Simulation summary

Within r2SCAN with spin–orbit coupling, barium tritelluride (space group P-421m) is found to have a spin splitting ΔEVB of 2 meV, a spin-splitting parameter α of the valence band of 0.10 eV Å and a spin splitting ΔCB of 23 meV.
Within r2SCAN+rVV10, β-silver iodate is found to have an I–O nearest-neighbor distance of 1.82 Å and an Ag–O nearest-neighbor distance of 2.31 Å.
Within r2SCAN+rVV10, Rb2NaNpCl6 (space group P21/c) is found to have an E_form of -2.37 eV atom⁻¹.
BiSe4Sr3 (space group I4/mmm) was studied in r2SCAN+rVV10, where its imaginary part of the interband dielectric function at 0.5 eV equals 0.65, its imaginary part of the interband dielectric function at 0.75 eV equals 0.23, its imaginary part of the interband dielectric function at 1 eV equals 0.15, its imaginary part of the interband dielectric function at 1.25 eV equals 0.08, its imaginary part of the interband dielectric function at 1.5 eV equals 0.04 and its imaginary part of the interband dielectric function at 2 eV equals 0.02.
Within r2SCAN, InIr2U2 (space group P4/mbm) is found to have a Fermi-level DOS including spin-orbit effects of 1.13 per eV per atom.
InMgNi (space group Pnma) was studied in r2SCAN, where its reflectance dip wavelength equals 420 nm and its reflectance at the dip minimum equals 42 %.
Within r2SCAN, Hf3O8Pb (space group P2) is found to have an E_hull of 35 meV/atom, a cohesive energy of 6.78 eV atom⁻¹, a D_calc of 9.57 g/cm^3 and a formation energy with SOC of -3.032 eV atom⁻¹.
CsF6PbPd (space group Imma) was studied in HSE06, where its largest absolute integrated magnetization in any Pd atomic sphere equals 0.61 Bohr magnetons.